DFT results

Hf$_{2}$NbZn$_{6}$ (P6/mmm, no. 191)
functional: r2SCAN
N(E$_{F}$): 0.58 per eV per atom

YSc$_{8}$ (I4/mmm, no. 139)
functional: r2SCAN
N(E$_{F}$): 0.96 per eV per atom

Ir$_{3}$Zn$_{2}$Ga (Cmmm, no. 65)
functional: r2SCAN
N(E$_{F}$): 0.29 per eV per atom

Ti$_{3}$Pd$_{4}$Al (Pmma, no. 51)
functional: r2SCAN
N(E$_{F}$): 0.77 per eV per atom

La$_{6}$Al$_{2}$Ge (P$\bar{6}$2m, no. 189)
functional: r2SCAN
N(E$_{F}$): 0.71 per eV per atom

Y8CTe3Se3 (R-3m)
functional: r²SCAN+rVV10
N(E$_{F}$): 0.51 per eV per atom

WNi$_{4}$Ir (F$\bar{4}$3m, no. 216)
functional: r2SCAN
N(E$_{F}$): 0.85 per eV per atom

Zr$_{4}$Co$_{3}$Cu (Pmm2, no. 25)
functional: r2SCAN
N(E$_{F}$): 0.79 per eV per atom

NiRh$_{6}$Ir$_{5}$ (Cmmm, no. 65)
functional: r2SCAN
N(E$_{F}$): 1.02 per eV per atom

MnRhIr$_{3}$ (Cm, no. 8)
functional: r2SCAN
N(E$_{F}$): 0.84 per eV per atom

W$_{3}$NiIr$_{4}$ (I4/mmm, no. 139)
functional: r2SCAN
N(E$_{F}$): 0.52 per eV per atom

PdTe$_{2}$Se$_{4}$ (Cmmm, no. 65)
functional: r²SCAN+rVV10
N(E$_{F}$): 0.49 per eV per atom

TiVGa$_{2}$ (P4/mmm, no. 123)
functional: r2SCAN
N(E$_{F}$): 0.39 per eV per atom

Y$_{2}$NiZn$_{7}$ (P$\bar{4}$m2, no. 115)
functional: r2SCAN
N(E$_{F}$): 0.56 per eV per atom

CaMgInSn (Pmmm)
functional: r2SCAN
N(E$_{F}$): 0.33 per eV per atom

Ce$_{3}$Pt$_{3}$InSn$_{2}$ (Amm2, no. 38)
functional: r2SCAN
N(E$_{F}$): 0.79 per eV per atom

ZrTi$_{3}$Ru$_{2}$ (P4/mmm, no. 123)
functional: r2SCAN
N(E$_{F}$): 0.63 per eV per atom

bct Sn (I4/mmm)
functional: r2SCAN
N(E$_{F}$): 0.51 per eV per atom

TiVC (P3m1, no. 156)
functional: r2SCAN
N(E$_{F}$): 0.62 per eV per atom

Y$_{4}$Rh$_{3}$Bi$_{8}$ (P$\bar{4}$m2, no. 115)
functional: r²SCAN+rVV10
N(E$_{F}$): 0.61 per eV per atom

Mg$_{5}$NiAg$_{2}$ (Pbam, no. 55)
functional: r2SCAN
N(E$_{F}$): 0.37 per eV per atom

Cu$_{2}$MgAsSe$_{4}$ (I$\bar{4}$2m, no. 121)
functional: r2SCAN
N(E$_{F}$): 0.42 per eV per atom

Sr$_{2}$Au$_{3}$Ga$_{4}$Bi (P$\bar{4}$m2, no. 115)
functional: r2SCAN
N(E$_{F}$): 0.32 per eV per atom

NbFe$_{4}$Pt$_{5}$ (P4/mmm, no. 123)
functional: r2SCAN
N(E$_{F}$): 0.62 per eV per atom